{"compound": "InGaZnO4 (amorphous, low density, 5.24 g/cm³)", "system": "H atom (neighbours Zn at 1.59 Å (which has 3 O), Zn at 1.65 Å (3 O); nearest O at 2.55 and 2.62 Å) at an O vacancy holding one H (charge -1; as H on metal; the missing O was bonded to 1 Ga and 2 Zn; nearest metals Zn at 1.6 Å, Ga at 1.7 Å, Zn at 2.1 Å, Zn at 2.8 Å and Zn at 3.7 Å)", "method": "HSE06 on r2SCAN geometries", "remark": "such values missed their lab check, which had only other elements; a learned potential made the glass; it may ionize in a larger cell; metals trap two of the electrons, and in HSE06 such forms are almost never as stable as charge +1", "nuclear quadrupole coupling constant C_Q of ²H [MHz]": 0.080, "asymmetry ηQ of the quadrupole coupling tensor": 0.43}
{"compound": "α-cristobalite SiO2(101) with 4.9 single silanols per nm²", "system": "etch step (*O)3HfF + HCl(g) → (*O)2HfClF···*OH (HCl adding across the Hf-O back bond; Hf in place of the reacting Si atom), 1.63 nm² cell", "method": "HSE06-D3(BJ)//r2SCAN+rVV10", "remark": "not checked against measurements; a lower adsorbed state, with the proton already passed, may exist", "adsorption energy E_ads before reaction (negative = exothermic) [eV]": -0.44}